DFT results

crystal & symmetry & system & theory & result \\
\hline
Ag₂Tl₂SeS & P4mm & superlattice period 1 + 1 & PET-OMat-S (machine-learned potential) & average volume per atom 25.6 Å³ per atom \\
InAlGa₂O₄ & R-3m & superlattice period 2 + 2 & DFT (LDA) & mean density of states in a window of roughly ±0.4 eV centred on EF 0.081 states/eV per atom \\